{"compound": "SiH2I2 adsorbed on Ru/Si-terminated CsCl-type RuSi(110) precovered with 2.1 tmm per nm²", "system": "0.97 nm² cell, tmm: trimethylenemethane", "method": "rev-vdW-DF2", "remark": "the surface itself rearranges; the layer rearranges into a higher form than its reference, and a lower one may exist; it may split as it lands", "nearest surface Ru distance from adsorbate Si [Å]": 2.39, "nearest surface Ru distance from adsorbate H [Å]": 1.67, "d_I–Si of the adsorbed species [Å]": 2.54, "longest intra-adsorbate Si-H bond length [Å]": 1.79}